Calculated properties

Compound  Symmetry  Case  Theory  Remark  Result
SnSi2  P3m1  (11-20) facet, 6.2 Å film, hydrogen-capped  PBEsol  -  centre-to-centre vertical distance between the film's highest and lowest atoms other than hydrogen 4.272 angstrom; closest contact distance among atoms other than hydrogen 2.343 angstrom
arsenic(III) sulfide  P-1  two-dimensional (2D) nanosheet, 2 layers  PBEsol+D3(BJ)  -  hole effective mass (harmonic mean over directions) 0.966 m_0
alpha-titanium trichloride  -  two-dimensional (2D) nanosheet, 1 layer  r²SCAN  -  largest single-site spin moment (m_max) 0.880 μ_B
Hf2ZrSeS5  -  two-dimensional (2D) nanosheet  PBE  doubtful: it includes the strain energy of another functional's geometry  mixing enthalpy ΔH_mix with respect to Hf2ZrS6 and Hf2ZrSe6 in the same 2D structure -0.707 meV per atom